1. VYS6, 2D sheet, both in-plane lattice constants changed by +4.8%: LDA density of states within about 0.2 eV of the Fermi level 0.379 states/eV per atom, spin polarisation near the Fermi level 64.43 %, largest spin moment on one atom 0.654 μB
2. Sn2Ag3Ni3 (space group P-4m2), (110) biaxial strain, ε = -1%: LDA density of states within about 0.2 eV of the Fermi level 0.484 states/eV per atom, energy relative to the unstrained cell 0.860 meV/atom, mean in-plane stress, positive in tension -0.755 GPa